Computed values

Cd₂SnSiAs₄ (space group No. 82), bands: hse06, direction: fastest, kelvin: 300, field: 100, length: 50 by ensemble Monte Carlo (on r2SCAN's valleys corrected by HSE06) -> maximum of the electron velocity–field curve 2.22 10⁷ cm/s, E-field to attain 90% of max. electron velocity 2.7 kV/cm, threshold field Eth for peak electron velocity 3.8 kV/cm, percentage fall in electron velocity from its maximum on doubling the field 28 %, average electron transit velocity for the first 50 nm traveled in a 100 kV/cm field 6.06 10⁷ cm/s, electron mobility parallel to the electric field (Monte Carlo) 9700 cm² V⁻¹ s⁻¹
wurtzite GaN (space group P63mc), bands: r2scan, direction: fastest, kelvin: 300, field: 300, length: 50 by Monte Carlo on r2SCAN's valleys -> maximum of the electron velocity–field curve 3.35 10⁷ cm/s, E-field to attain 90% of max. electron velocity 130 kV/cm, threshold field Eth for peak electron velocity 180 kV/cm, percentage fall in electron velocity from its maximum on doubling the field 36 %, electron drift velocity at 300 kV/cm 2.47 10⁷ cm/s, average electron energy at 300 kV/cm 1.555 eV
Ag₂MgGeS₄ (space group No. 7), bands: hse06, direction: fastest, kelvin: 300, field: 100, length: 50 by ensemble Monte Carlo (on r2SCAN's valleys corrected by HSE06) -> maximum of the electron velocity–field curve 1.59 10⁷ cm/s, E-field to attain 90% of max. electron velocity 56 kV/cm, threshold field Eth for peak electron velocity 76 kV/cm, percentage fall in electron velocity from its maximum on doubling the field 28 %, electron drift velocity at 100 kV/cm 1.49 10⁷ cm/s, average electron energy at 100 kV/cm 0.355 eV
MgGa₂SiN₄ (space group No. 121), bands: hse06, direction: fastest, kelvin: 300, field: 300, length: 50, height: 1.52 by ensemble Monte Carlo (on r2SCAN's valleys corrected by HSE06, with an input set by hand) (remark: with an input chosen by hand) -> maximum of the electron velocity–field curve 2.68 10⁷ cm/s, E-field to attain 90% of max. electron velocity 240 kV/cm, threshold field Eth for peak electron velocity 360 kV/cm, percentage fall in electron velocity from its maximum on doubling the field 24 %, electron drift velocity at 300 kV/cm 2.61 10⁷ cm/s, average electron energy at 300 kV/cm 0.308 eV